| formula | system | theory | remark | result |
|---|---|---|---|---|
| 4H-SiC | oxygen interstitial adjacent to silicon-site scandium, 4H polytype, charge -1, Cs symmetry | RPBE at r²SCAN's lattice | - | length of the defect's O-C bond 1.414 angstrom |
| amorphous Al2O3 surface at a coverage of 7.2 F atoms per nm² | O atom (bonded to C, and to Al of the surface) of intact adsorbed CO2, coverage 0.90 per nm² | r²SCAN+rVV10 | one small patch, and a learned potential made the glass; the surface is metastable, as it has a lower form | O–C bond length 1.18 angstrom; O–Al bond length to the surface 2.10 angstrom; vertical distance above the highest heavy atom of the adsorbate-free surface 0.2 angstrom |